Computed values

LAK on r2SCAN geometries gives a Zn atom (bonded to 4 O; to 5 O without the defect; 3.46 Å from the defect) at an O vacancy (charge +2; the missing O was bonded to 2 In and 1 Zn; nearest metals In at 2.0 Å, In at 2.1 Å, Zn at 2.8 Å, Zn at 3.5 Å and Ga at 3.6 Å) in InGaZnO4 with an amorphous structure (remark: such values missed their lab check; a learned potential made the glass; includes a lasting rearrangement of the glass) a ⁶⁷Zn NMR quadrupolar coupling parameter C_Q of -26.8 MHz.